DFT results

HSE06 with spin-orbit coupling run on Cu2GaBTe4 (I-4, no. 82) finished: excess of the least direct gap over the band gap by HSE06 with spin-orbit coupling = 0.36 eV, narrowing of HSE06's band gap by spin-orbit coupling = 0.23 eV